[r²SCAN] VW23Rh48 [Pm, monoclinic]: ρ = 14.92 g/cm³, formation energy with respect to competing phases = 0 meV atom⁻¹, atomization energy per atom = 6.51 eV/atom, DOS at the Fermi level = 0.44 per eV per atom
[r2SCAN+U] La2MnTiO6 [P21/c, monoclinic]: ρ = 6.19 g/cm³, formation energy with respect to competing phases = -24 meV atom⁻¹
[r2SCAN+rVV10] Ca3Bi2O [Pbam]: ρ = 5.81 g/cm³, formation energy with respect to competing phases = 124 meV atom⁻¹, atomization energy per atom = 4.04 eV/atom, DOS at the Fermi level = 0.24 per eV per atom
[r²SCAN] SiTeS [C2/m, monoclinic]: ρ = 3.17 g/cm³, formation energy with respect to competing phases = 30 meV atom⁻¹, atomization energy per atom = 3.70 eV/atom
[r²SCAN] Al2Te2Se [Cc]: ρ = 4.20 g/cm³, formation energy with respect to competing phases = 24 meV atom⁻¹, atomization energy per atom = 3.55 eV/atom
[PBEsol] La3Zn2Sn2 [Immm, orthorhombic]: ρ = 6.79 g/cm³, formation energy with respect to competing phases = 13 meV atom⁻¹, DOS at the Fermi level = 0.77 per eV per atom
[r²SCAN] half-Heusler YPdSb [F-43m, cubic]: ρ = 7.41 g/cm³, formation energy with respect to competing phases = -141 meV atom⁻¹, atomization energy per atom = 4.83 eV/atom
[r2SCAN+U+rVV10] Sr2V3O9 [Cc, monoclinic]: ρ = 4.30 g/cm³, formation energy with respect to competing phases = -8 meV atom⁻¹
[r²SCAN] GaTi3N2 [P63/mmc, hexagonal]: ρ = 5.68 g/cm³, atomization energy per atom = 5.93 eV/atom, DOS at the Fermi level = 0.579 per eV per atom
[r2SCAN+rVV10] SrBi2Te4 [R-3m]: ρ = 6.74 g/cm³, formation energy with respect to competing phases = 39 meV atom⁻¹, atomization energy per atom = 3.17 eV/atom
[r2SCAN+U] Cu3MgFe2O8 [R-3m, rhombohedral]: ρ = 5.31 g/cm³, formation energy with respect to competing phases = 21 meV atom⁻¹, DOS at the Fermi level = 0.29 per eV per atom
[r²SCAN] AcTiO3 [Pm-3m, cubic]: ρ = 8.40 g/cm³, formation energy with respect to competing phases = 5 meV atom⁻¹, atomization energy per atom = 6.85 eV/atom, DOS at the Fermi level = 0.35 per eV per atom
[r2SCAN+rVV10] CoZn4 [I4/m, tetragonal]: ρ = 8.32 g/cm³, formation energy with respect to competing phases = 39 meV atom⁻¹, atomization energy per atom = 2.37 eV/atom, DOS at the Fermi level = 0.13 per eV per atom
[r²SCAN] BaHfN2 [P4/nmm]: ρ = 7.97 g/cm³, formation energy with respect to competing phases = -115 meV atom⁻¹, atomization energy per atom = 6.07 eV/atom
[r²SCAN] Sr3Au2Zn3 [Cmcm]: ρ = 6.64 g/cm³, formation energy with respect to competing phases = 22 meV atom⁻¹, atomization energy per atom = 2.59 eV/atom, DOS at the Fermi level = 0.62 per eV per atom
[r2SCAN+rVV10] ErInO3 [P63cm]: ρ = 8.06 g/cm³, formation energy with respect to competing phases = 16 meV atom⁻¹
[r2SCAN+rVV10] Cu2CdSiTe3Se [Cm, monoclinic]: ρ = 5.80 g/cm³, formation energy with respect to competing phases = 26 meV atom⁻¹, atomization energy per atom = 3.34 eV/atom
[r²SCAN] Ti4TaN4 [I4/m]: ρ = 7.44 g/cm³, atomization energy per atom = 6.79 eV/atom, DOS at the Fermi level = 0.40 per eV per atom
[r2SCANh] Zn17RhW18N36 [C2/m, monoclinic]: ρ = 11.84 g/cm³, formation energy with respect to competing phases = 76 meV atom⁻¹
[r²SCAN] Rb3TaO4 [Pnma, orthorhombic]: ρ = 4.78 g/cm³, formation energy with respect to competing phases = -93 meV atom⁻¹, atomization energy per atom = 5.11 eV/atom
[r²SCAN] Ta3V7Si6 [Cm, monoclinic]: ρ = 8.05 g/cm³, formation energy with respect to competing phases = 33 meV atom⁻¹, atomization energy per atom = 5.90 eV/atom, DOS at the Fermi level = 0.50 per eV per atom
[r²SCAN] ordered CdGeAs1.5P0.5 [C2, monoclinic]: ρ = 5.30 g/cm³, formation energy with respect to competing phases = 2 meV atom⁻¹, atomization energy per atom = 2.89 eV/atom
[r²SCAN] nickeline (nickel arsenide) [P63/mmc, hexagonal]: ρ = 7.87 g/cm³, atomization energy per atom = 4.05 eV/atom, DOS at the Fermi level = 0.464 per eV per atom; vs lab value: density = 7.5 g/cm³ (niccolite, specific gravity of natural mineral)
[r²SCAN] CaAl4 [I4/mmm, tetragonal]: ρ = 2.35 g/cm³, formation energy with respect to competing phases = 1 meV atom⁻¹, atomization energy per atom = 3.52 eV/atom, DOS at the Fermi level = 0.29 per eV per atom; vs lab value: CaAl4 (phase not stated): density = 2.33 g/cm³ (X-ray density)